Simulation summary

| Compound | Space group | Theory | Remark | E_mix (ref. Ga4GeO8 and Al4GeO8, both C2/m) [meV per atom] |
|---|---|---|---|---|
| Al2Ga2GeO8 | C2/m | LDA | doubtful: it includes the strain energy of another functional's geometry | -0.961 |